Simulation summary

O vacancy with added N near the amorphous Al₂O₃/amorphous InGaZnO₄ interface, 6.6 Å from interface 2 on the amorphous InGaZnO₄ side by HISS (remark: one site in one model; includes a wider rearrangement of the stack; not checked against measurements) -> E_b(N) at constant q = 0 (vs. free N atom, E_b > 0 means bound) 2.81 eV, energy required to remove the N atom to a free atom, with the Fermi level at the CBM of amorphous InGaZnO₄ 5.05 eV
As vacancy with added N near the Al₂O₃/Ga-terminated GaAs(001) interface, depth 1.7 Å in GaAs from interface 1, upper cation-terminated GaAs(001)/Al₂O₃ interface by HISS (remark: one site in one model; the defect moves or rebonds away from this site; includes a wider rearrangement of the stack; not checked against measurements) -> E_b(N) at constant q = 0 (vs. free N atom, E_b > 0 means bound) 5.72 eV